{"compound": "F-covered W(110) at a coverage of 10.6 F atoms/nm², starting from the clean surface", "system": "0.85 nm² cell", "method": "r2SCAN+rVV10", "remark": "from a provisional projection", "pre-modification mean ICOHP of the W-W back bonds that survive, at surface W that becomes bonded to 1 added F [eV]": -2.60, "⟨ICOHP⟩ of intact W–W backbonds, after modification, surface W with 1 added F [eV]": -2.58}